{"compound": "NdNiC2", "space_group": "Amm2", "method": "DFT (r2SCAN)", "bulk modulus [GPa]": 154}
{"compound": "CaMnO2", "space_group": "R-3m", "method": "r²SCAN+U", "bulk modulus [GPa]": 136}
{"compound": "CsMn2V2O7Cl", "space_group": "Pma2", "method": "r²SCAN+U", "bulk modulus [GPa]": 44}
{"compound": "Ti4C3N", "space_group": "Pm-3m", "method": "DFT (r2SCAN)", "bulk modulus [GPa]": 274}
{"compound": "Sc4NiAl3", "space_group": "P4/mmm", "method": "DFT (r2SCAN)", "bulk modulus [GPa]": 88}
{"compound": "YMgPt2Ga2", "space_group": "P-3m1", "method": "DFT (r2SCAN)", "bulk modulus [GPa]": 113}
{"compound": "SrNi2As2", "space_group": "I4/mmm", "method": "DFT (r2SCAN)", "bulk modulus [GPa]": 66}
{"compound": "BaGa2O4", "space_group": "Ama2", "method": "DFT (r2SCAN)", "bulk modulus [GPa]": 83}
{"compound": "ilmenite-type MnVO3", "space_group": "P-1", "method": "r²SCAN+U", "bulk modulus [GPa]": 167}
{"compound": "Y3AuIn2", "space_group": "P4/mmm", "method": "DFT (r2SCAN)", "bulk modulus [GPa]": 70}
{"compound": "TlLaP2S6", "space_group": "P2_1/c", "method": "r²SCAN+rVV10", "bulk modulus [GPa]": 31}
{"compound": "CrNi7", "space_group": "Fm-3m", "method": "DFT (r2SCAN)", "bulk modulus [GPa]": 202}
{"compound": "HgAs2O6", "space_group": "P-31m", "method": "DFT (r2SCAN)", "bulk modulus [GPa]": 146}
{"compound": "platinum ditelluride", "space_group": "Cmcm", "method": "r²SCAN+rVV10", "bulk modulus [GPa]": 68}
{"compound": "Zr4AuIn3", "space_group": "P4/mmm", "method": "DFT (r2SCAN)", "bulk modulus [GPa]": 108}
{"compound": "CaTiVIr2", "space_group": "I-4m2", "method": "DFT (r2SCAN)", "bulk modulus [GPa]": 149}
{"compound": "Sc2CoAl4Ge2", "space_group": "I4/mmm", "method": "DFT (r2SCAN)", "bulk modulus [GPa]": 105}
{"compound": "Zr2Nb3Ga4", "space_group": "P2_1/c", "method": "DFT (r2SCAN)", "bulk modulus [GPa]": 150}
{"compound": "CAS2", "space_group": "P-3c1", "measured": "CaAl2Si2O8 (anorthite, P-1): bulk modulus = 80 GPa (single crystal, high-pressure X-ray diffraction)", "method": "DFT (r2SCAN)", "bulk modulus [GPa]": 105}
{"compound": "La2FeGa2Ge4", "space_group": "I4/mmm", "method": "DFT (r2SCAN)", "bulk modulus [GPa]": 76}
{"compound": "Sc2ZnIn", "space_group": "P4/mmm", "method": "DFT (r2SCAN)", "bulk modulus [GPa]": 78}
{"compound": "copper zinc silicon sulfide", "space_group": "Pmn2_1", "method": "DFT (r2SCAN)", "bulk modulus [GPa]": 87}
{"compound": "BaCa3Ni", "space_group": "Pm-3m", "method": "DFT (r2SCAN)", "bulk modulus [GPa]": 22}
{"compound": "CFTS", "space_group": "I-42m", "method": "DFT (r2SCAN)", "bulk modulus [GPa]": 76}
{"compound": "Hf3Ru4Ga", "space_group": "R-3m", "method": "DFT (r2SCAN)", "bulk modulus [GPa]": 212}
{"compound": "ordered Ba0.6Sr0.4", "space_group": "R-3m", "method": "DFT (r2SCAN)", "bulk modulus [GPa]": 9}
{"compound": "Sr5Zn2Sn", "space_group": "I4/mcm", "method": "DFT (r2SCAN)", "bulk modulus [GPa]": 25}
{"compound": "CaLaNiCu", "space_group": "Amm2", "method": "DFT (r2SCAN)", "bulk modulus [GPa]": 47}
{"compound": "Y10Ge3As3", "space_group": "P-62m", "method": "DFT (r2SCAN)", "bulk modulus [GPa]": 77}
{"compound": "Pb3Ga3Ge2SbO14", "space_group": "P321", "method": "DFT (r2SCAN)", "bulk modulus [GPa]": 98}
{"compound": "SrCu(TeO3)2", "space_group": "C2/c", "method": "DFT (r2SCAN)", "bulk modulus [GPa]": 49}
{"compound": "PtGeS3", "space_group": "C2/m", "method": "r²SCAN+rVV10", "bulk modulus [GPa]": 31}